{"compound": "transition structure for formation of MoH2(O)2 and AlH2Br via gas-phase ligand exchange of MoH(O)2Br with AlH3", "system": "elementary reaction 2 of 2 in the spin-singlet route", "method": "ωB97X-D3(BJ)", "Al–Br separation for the bond created by the reaction [Å]": 4.53, "MBO of the Al–Br bond that forms in the reaction": 0.00}
{"compound": "product adduct in the gas-phase ligand-exchange reaction of MoBr4 with Al(CH3)3 to give Mo(CH3)Br3 and Al(CH3)2Br", "system": "in the S = 1 spin state", "method": "ωB97X-D3(BJ)", "Al–Br separation for the bond created by the reaction [Å]": 2.40, "MBO of the Al–Br bond that forms in the reaction": 0.65}